Simulation summary

1. gas-phase reaction RhCp(CO)(PH3) → RhCp(PH3) + CO: PBE0-D3(BJ) Rh-C distance to the leaving ligand in the reactant 1.823 Å, total Wiberg-Mayer bond order to the leaving ligand 1.13, relaxed force constant of the bond that breaks 367 N/m, Bader charge on the leaving ligand in the reactant -0.22 e, electronic dissociation energy to unrelaxed fragments 272 kJ/mol
2. gas-phase reaction RhCp(CO)(OH2) → RhCp(OH2) + CO: PBE0-D3(BJ) Rh-C distance to the leaving ligand in the reactant 1.812 Å, total Wiberg-Mayer bond order to the leaving ligand 1.23, relaxed force constant of the bond that breaks 364 N/m, Bader charge on the leaving ligand in the reactant -0.27 e, electronic dissociation energy to unrelaxed fragments 253 kJ/mol
3. the gas-phase reaction RhCp(CO)(PEt3) → RhCp(PEt3) + CO: PBE0-D3(BJ) Rh-C distance to the leaving ligand in the reactant 1.808 Å, total Wiberg-Mayer bond order to the leaving ligand 1.20, relaxed force constant of the bond that breaks 391 N/m, Bader charge on the leaving ligand in the reactant -0.26 e, electronic dissociation energy to unrelaxed fragments 296 kJ/mol